DFT results

DFT (PBEsol) predicts that a Hf-for-Ta substitution (site 3 of 4) in Ta4NbN5 (Cm) (1 out of 12) has a density of states within about 0.4 eV of the Fermi energy of 0.226 states/eV per atom. r²SCAN+D3(BJ) predicts that Na2LiSc6Nb3N12 (Fmm2) has a static εr of 35. r2SCAN meta-GGA predicts that the (100) MgLaSn surface (I4/mmm) (9.1 Å slab) has a nearest-neighbor distance averaged over all atoms of 3.128 Å, a slab thickness d between the centres of the outermost atoms of 6.968 Å and a smallest interatomic separation of 3.041 Å. GAM gives the (010) RbCaBrI2 surface (P2_1/m) (6.9 Å slab) an ionization potential of 5.8 eV. r2SCAN meta-GGA predicts that the (100) Co2PtNi3Al6 surface (P2/m) (6.1 Å slab) has a largest local magnetic moment (spin contribution) of 1.244 Bohr magnetons. SCAN+rVV10 predicts that a neutral Se vacancy (next to 3 Sb) in a sheet of InSbSSe2 (35-atom cell) (remark: doubtful) has an electron affinity χ of 4.5 eV. SG4 gives a (110) slab of Hf2Pt2GaBi (approximately 9 Å thick, with P on the outermost Bi sites) a workfunction of 4.1 eV. r²SCAN+SOC predicts that Fe substituting for Sn in Sr2SnO4 (P42/ncm) (1 in 4) has a net spin magnetisation per cell of 3.998 Bohr magnetons, a largest local magnetic moment (spin contribution) of 3.373 Bohr magnetons and a maximum absolute m_orb over all atomic sites of 0.010 Bohr magnetons. DFT (PBEsol) gives the (100) Fe2Al surface (I4/mmm) (7.2 Å slab) a specific surface energy of 2.6 J/m^2. r2SCAN meta-GGA gives a Sn-for-Ta substitution in Zn3Ta2O8 (C2/c) (1 out of 4) an a-axis length of 8.882 Å, a b-axis length of 8.435 Å, a cell length c of 9.557 Å, an average distance from the dopant site to its 6 nearest neighbors of 2.057 Å and a change in average atomic volume of 0.541 %. r2SCAN meta-GGA gives the (100) LaCoNiAs2 surface (I-4m2) (8.1 Å slab) a net magnetic moment μ of 0.2 Bohr magnetons per atom. HSE06 hybrid DFT predicts that the (101) surface of La6Sn3O2 (I4/mmm) (4.8 Å film) has a workfunction of 2.3 eV. DFT-LDA predicts that the (001) Nb2W surface (I4/mmm) (14.6 Å slab) (remark: doubtful: it includes the strain energy of another functional's geometry) has a specific surface energy of 2.9 J/m^2. HSE06 hybrid DFT predicts that SrCaNi4Sn2 (P-6m2) has an elastic tensor component C33 of 85.88 GPa, an elastic tensor component C44 of 16.95 GPa and a Poisson's ratio νH in the Hill approximation of 0.298. vdW-DF2 gives the (11-20) Cu2HfP2 surface (P-3m1) (9.4 Å slab) (remark: doubtful) a workfunction of 4.5 eV. AM05 gives Ga substituting for Zn (site 2 of 3) in Mg3Cd2Zn3Se8 (Pm) (1 in 6) (remark: doubtful: the moment doesn't fit the electron count, so bands are partly filled on this k-mesh) a net spin magnetisation per cell of 0.665 Bohr magnetons and a largest local magnetic moment (spin contribution) of 0.192 Bohr magnetons. GW (G₀W₀@r²SCAN) gives a Cr-for-Al substitution in rhombohedral perovskite BiAlO3 (1 out of 8) a computed largest gap near EF of 3.097 eV and a computed energy separation between the highest filled and lowest empty states of 3.097 eV. HSE06 hybrid DFT gives a (110) film of Ta4VMo (about 9 Å thick, with Cr for the outermost V) a workfunction of 4.8 eV. N12-SX predicts that ZrSn3S8 (P3m1) has a computed largest gap near EF of 1.994 eV and a computed energy separation between the highest filled and lowest empty states of 1.994 eV. M08-SO predicts that Ga2Te3 (I4_1md) has a computed largest gap near EF of 3.489 eV and a computed energy separation between the highest filled and lowest empty states of 3.489 eV. In experiments on Ga2Te3 (sphalerite, F-43m), the band gap is 1.35 eV (298 K). DFT-LDA gives Zn3S2Te (Imm2) an average electron effective mass of 0.11 m_0. DFT (PBEsol) gives the (11-20) Cd3ZnS3Te surface (R3m) (4.1 Å slab) a specific surface energy of 0.7 J/m^2. DFT-LDA gives La8SiGe5 (I-4) a density of states within about 0.4 eV of the Fermi energy of 0.586 states/eV per atom. r²SCAN+D3(BJ)-ATM predicts that a Hf-for-Ga substitution in corundum-type Ga2O3 (1 out of 16) has a computed largest gap near EF of 3.437 eV and a computed energy separation between the highest filled and lowest empty states of 0.000 eV. Experiment gives undoped Ga2O3 (α, corundum, R-3c) a band gap of 5.1 eV. r²SCAN+SOC gives the (10-10) TiPdSi surface (P-62m) (3.7 Å slab) a workfunction of 4.4 eV. DFT (PBEsol) predicts that a (10-10) film of ScAuSn (about 8 Å thick (on the ordered crystal's own axes), with Ag for the outermost Au) has a workfunction of 4.5 eV. PET-OMAD-S (machine-learned potential) gives TiNbGe (I4/mmm) an elastic tensor component C11 of 154.6 GPa, an elastic tensor component C12 of 155.2 GPa, an elastic tensor component C13 of 88.23 GPa, an elastic tensor component C33 of 285.9 GPa and an elastic tensor component C44 of 46.16 GPa. DFT (PBEsol) gives KLi2NiO2 (I4/mmm) a cell volume per atom of 13 Å^3/atom. N12 predicts that the (010) Rh6NiAl5 surface (Cmmm) (18.8 Å slab) has a density of states within about 0.2 eV of the Fermi energy of 0.693 states/eV per atom, a spin polarization around the Fermi energy of -29.51 % and a largest local magnetic moment (spin contribution) of 0.481 Bohr magnetons. OFR2 gives a neutral Zr antisite on the Cu site in Zr3PdCu2Al3 (P31m) (simulation box of 27 atoms) a density of states within about 0.4 eV of the Fermi energy of 0.620 states/eV per atom. r2SCAN meta-GGA gives a Ga-for-Mg substitution (site 1 of 2) in high-pressure clinoenstatite (MgSiO3) (C2/c) (1 out of 12) a net spin magnetisation per cell of 1 Bohr magnetons and a largest local magnetic moment (spin contribution) of 0.268 Bohr magnetons. HSEsol+SOC gives the (100) Cd2Zn3S3Se2 surface (Imm2) (6.0 Å slab) (remark: doubtful: it includes the strain energy of another functional's geometry) a specific surface energy of 0.5 J/m^2.